DFT results

HISS predicts that a P substitutional on N in beta-trisilicon tetranitride (at the N site with 3 Si neighbors (average distance 1.73 Å), spin moment 0 μB in the +2 charge state and 1 μB in the +1 charge state) (remark: one charge is never the lowest (negative U); such values missed their lab check) has an emission width at 0 K (electron capture at charge +2) of 0.64 eV.
HSE06 predicts that an As substitutional on Hf in m-hafnium(IV) oxide (total spin moment of 0 μB in the +1 charge state and 1 μB in the 0 charge state) (remark: one charge is never the lowest (negative U); the host also self-traps holes; such values missed their lab check) has an emission width at 0 K (hole capture at charge 0) of 0.50 eV.